Simulation summary

formula  case  method  remark  result
bare W(110) surface  SiH3(NSi2H6) adsorbed on a full inhibitor layer of aniline (bound by aniline → C6H6N* + ½ H2; 2.7 per nm²), 1.48 nm² cell, gas at 10 Pa  transition-state theory on rev-vdW-DF2//r2SCAN+rVV10  not checked against measurements; it binds more strongly between the inhibitors; with estimated vibrations  log10 θeq of the intact molecule at 250 °C, neglecting reactions -7.0
chlorinated monoclinic HfO2(-111) slab with a terminal Cl density of 2.3 nm⁻² and a bridging Cl density of 6.9 nm⁻²  RuO4 adsorbed, 1.31 nm² cell  rev-vdW-DF2//r2SCAN+rVV10  not checked against measurements; includes the strain of a crowded layer  molecular adsorption energy, E(surface + molecule) − E(surface) − E(molecule) -0.28 eV
bare TiN(100) slab  reaction MoCl5 → MoCl4* + Cl* at a full inhibitor layer of pentanenitrile (bound by BuCN → C5H8N* + ½ H2; 2.8 per nm²), less one molecule per cell,, 1.78 nm² cell  r2SCAN+rVV10  an unconfirmed saddle; its electronic state is in doubt  Mo–Cl distance of the forming or breaking bond in the activated complex 3.22 Å; Cl–Ti distance of the forming or breaking bond in the activated complex 2.52 Å
bare Ru(0001)  tris(acetylacetonato)rhodium adsorbed on a full inhibitor layer of (dimethylamino)trimethylsilane (bound by SiMe3(NMe2) → SiC5H14N* + ½ H2; 1.9 per nm²), 1.57 nm² cell  rev-vdW-DF2//r2SCAN+rVV10  not checked against measurements  molecular adsorption energy, E(surface + molecule) − E(surface) − E(molecule) -0.75 eV
bare Cu(111)  (2,4-dimethylpentadienyl)(ethylcyclopentadienyl)ruthenium adsorbed on a full inhibitor layer of acetylacetone (enol) (bound by Hacac → C5H7O2* + ½ H2; 2.7 per nm²), 1.48 nm² cell, gas at 10 Pa  transition-state theory on r2SCAN+rVV10  not checked against measurements; with estimated vibrations  log10 θeq of the intact molecule at 250 °C, neglecting reactions -8.9
bare Mo(110) surface  tris(tert-butoxy)(hydroxy)silane adsorbed on a full inhibitor layer of (dimethylamino)trimethylsilane (bound by SiMe3(NMe2) → SiC5H14N* + ½ H2; 2.0 per nm²), 1.54 nm² cell  transition-state theory on optB88-vdW//r2SCAN+rVV10  not checked against measurements; with estimated vibrations  lg(k_des/s⁻¹), molecular desorption, T = 150 °C 9.2; lg(k_des/s⁻¹), molecular desorption, T = 250 °C 11.3; lg(k_des/s⁻¹), molecular desorption, T = 350 °C 12.6
amorphous SiO2 with 4.1 OH per nm²  reaction Si(OH)(OtBu)3 → C12H27O4Si* + H* (by O-H scission; Si(OH)(OtBu)3 = tris(tert-butoxy)(hydroxy)silane) at a full inhibitor layer of (dimethylamino)trimethylsilane (bound by SiMe3(NMe2) + H* → SiC3H9* + C2H7N; 2.8 per nm²), less one molecule per cell,, 1.45 nm² cell, gas at 10 Pa  transition-state theory on optB88-vdW//r2SCAN+rVV10  not checked against measurements; one patch of a glass that a learned potential made; the slab has a lower form; with estimated vibrations  common logarithm of the forward reaction rate coefficient (per second, from the adsorbed state) at 250 °C -3.8
wz-CoO(0001) with 5.7 bridging OH nm⁻², as a model of the native oxide on cobalt  reaction [C4H9O3P]H* + Hf(NMe2)4 → [C4H9O3P]Hf(NMe2)3* + HNMe2 (Hf(NMe2)4 = tetrakis(dimethylamido)hafnium) at a full inhibitor layer of butylphosphonic acid (bound by BuPO3H2 → PC4H10O3* + H*; 2.8 per nm²), 1.40 nm² cell, gas at 10 Pa  transition-state theory on r2SCAN+rVV10  not checked against measurements; a chelated product may be lower; a surface atom is drawn up, over an unknown barrier; an upper limit; with estimated vibrations  −kB d ln k_des/d(1/T) of the gaseous product at 250 °C 0.73 eV; log10 of the pre-exponential of the product desorption step in s⁻¹ at 250 °C 16.8; 250 °C desorption rate constant of the gaseous product, as log10(k/s⁻¹) 9.8